{"formula": "aqueous [Y(C2H4O7P2)(H2O)4]⁻", "case": "capped trigonal prismatic, singlet, ligand bound by 3 phosphoryl O, protonated at alcohol O; ligand, in any protonation state: 1-hydroxyethane-1,1-diphosphonate", "xc": "ωB97M-V/SMD//B3LYP-D4 with no outer waters", "lowest Wiberg bond order from Y to the ligand's phosphoryl O": 0.41, "highest Wiberg bond order from Y to the ligand's phosphoryl O": 0.51, "lowest Y–OH2 Wiberg bond index": 0.30, "highest WBI among the Y–H2O bonds": 0.33}